Simulation summary

1. ordered Hf0.5Ti0.5O2 (Pmmm), +6.75% shear strain between [100] and [010]: DFT-PBE electron band mass 0.93 m0
2. NiCaSi2O6 clinopyroxene: DFT-PBE (remark: doubtful) electron band mass 3.17 m0
3. orthorhombic MgGeN2 (Pna2_1), +1% uniaxial strain along [010]: DFT-PBE electron band mass 0.25 m0
4. tetragonal Ruddlesden-Popper Hf2Sr3O7: DFT-PBEsol electron band mass 0.50 m0
5. ScGe2SbS5 (P3m1): DFT (LDA) electron band mass 0.78 m0
6. LaYNb2O8 (C2): DFT-PBE (remark: doubtful) electron band mass 1.48 m0
7. Cd4SeTe3 (Pmm2): r2SCAN+rVV10 electron band mass 0.08 m0
8. ordered Sn2.25Si0.75O4 (C222): r2SCAN+rVV10 electron band mass 0.49 m0
9. Sn3ZnO4 (P4mm), at 2 GPa: r2SCAN+rVV10 (remark: doubtful) electron band mass 0.46 m0
10. GaBP2 (R3m): DFT-PBEsol electron band mass 0.32 m0
11. SnHfZn2O6 (R3), +4.5% shear strain between [0001] and [11-20]: DFT-r2SCAN electron band mass 0.30 m0
12. ordered Cd0.5Zn0.5SnO2 (P4/nmm): PBE+D3(BJ) (remark: doubtful) electron band mass 0.50 m0
13. AuI (P42/ncm): LDA (VWN) electron band mass 0.48 m0
14. ordered In0.5Al0.5ScO3 (R3), +1.5% biaxial strain in the (0001) plane: DFT (LDA) electron band mass 0.48 m0
15. delafossite CuRhO2 (R-3m): DFT-r2SCAN electron band mass 0.55 m0
16. WSSe, sheet: DFT (LDA) electron band mass 0.41 m0